compound; space group; system; theory; result
VTaSiC3; P3m1; +0.5% uniaxial strain along [1-100]; DFT (r2SCAN); "density of states N(E) averaged over approximately E_F ± 0.2 eV 0.431 states/eV per atom; ΔE vs. the undeformed cell 0.266 meV/atom; applied uniaxial stress (σ > 0 for tension) 1.523 GPa"
CaAg6Si2; P4/mmm; -; DFT (LDA); formation energy per atom -0.2 eV per atom
Bi2Li2O2SSe; P4mm; -; r²SCAN+D3(BJ); formation energy per atom -1.3 eV per atom
MgB2GeN4; I-42m; -; DFT-PBEsol; "elastic stiffness coefficient c33 469.1 GPa; elastic stiffness coefficient c44 164.8 GPa; Voigt-Reuss-Hill Poisson ratio ν_VRH 0.259; longitudinal sound speed in the polycrystalline material 10.13 km s⁻¹; polycrystalline transverse sound velocity 5.781 km s⁻¹; θ_D from the mean sound velocity 937.9 K"
C2N4O4Te3; C2/c; -; HSE06+D3; computed electronic band gap 1.3 eV
TaZrHf2S8; P3m1; at 8 GPa; r²SCAN+D3(BJ); density of states N(E) averaged over approximately E_F ± 0.4 eV 0.221 states/eV per atom
WS3; P-421m; -; DFT-PBEsol; density of states N(E) averaged over approximately E_F ± 0.4 eV 0.602 states/eV per atom
TaCoNi2; Pmmn; -; RPA@r²SCAN; ΔE (vs. Amm2 phase) 28.84 meV/atom